First-principles data

We ran rev-vdW-DF2 on the transition state for diffusion of B into the Si-terminated C49-TiSi2(021) surface (axes a < c < b, 1.2 B atoms/nm², between its most stable site up to 2.37 Å deep and that 2.37 to 4.73 Å deep) (remark: the real surface would probably be partly covered by its own adatoms; the saddle leads to a state with a displaced host atom) and found that its largest atomic displacement in the host lattice is 0.89 Å and its host-lattice strain energy is 2.39 eV.
We ran rev-vdW-DF2 on O at a subsurface interstitial site of Al-terminated RuAl(100) (least strongly bound atom of the O adlayer (9.8 nm⁻², 7 per cell), lowest-energy site at a depth of 2.15 to 4.3 Å, other adatoms remaining on the surface) (remark: the layer reconstructs the surface, and other reconstructions may be lower) and found that its largest atomic displacement in the host lattice caused by all the cell's oxygen atoms together is 1.58 Å and its energy needed to deform the host lattice to accommodate all O atoms in the cell is 5.77 eV.
We ran rev-vdW-DF2 on the transition state for diffusion of F into the Si-terminated tetragonal MoSi₂(112) surface (most weakly held atom of an adsorbed F layer, 4.8 atoms per nm² (4 per cell), remainder left on the surface, between the shallow (≤ 2.15 Å) and deeper (2.15–4.3 Å) minima, both lowest-energy sites) and found that its largest atomic displacement in the host lattice caused by all the cell's fluorine atoms together is 0.57 Å and its energy needed to deform the host lattice to accommodate all F atoms in the cell is 3.37 eV.
We ran rev-vdW-DF2 on N at a subsurface interstitial site of Al-terminated NiAl(100) (energetically most favourable site 2.15–4.3 Å into the slab, at 1.5 N atoms per square nanometre) and found that its largest atomic displacement in the host lattice is 0.44 Å and its host-lattice strain energy is 0.97 eV.